Computed values

According to r²SCAN, Cr2FeIr3 (Cmmm) has a volume per atom of 13.4 Å^3/atom.

At the r2SCAN+rVV10 level, Na3AgCl6 (P21/c) shows a volume per atom of 23.3 Å^3/atom.

At the r²SCAN level, Rb2Np3HfO12 (R-3m) shows a volume per atom of 18.0 Å^3/atom.

According to r²SCAN, Ca2Pt7 (R-3m) has a volume per atom of 18.3 Å^3/atom.